crystal & symmetry & system & method & remark & result \\
\hline
triclinic Mg2O7V2 & - & - & HSE06 & - & calculated minimum vertical band gap 4.340 eV \\
orthorhombic AlLaMgMn2 & #22 & - & r2SCAN+SOC & - & net magnetization 0.8 μB/atom \\
Al3BP3Sb & Pmm2 & on the lattice of Al3BP3As & PBEsol & - & electronic density of states near the Fermi level (within about 0.4 eV) 0.110 states/eV per atom \\
orthorhombic C4MoNb2Ta & #25 & - & PBEsol & without LO-TO splitting & maximum zone-center phonon frequency (no LO-TO splitting) 682 cm-1 \\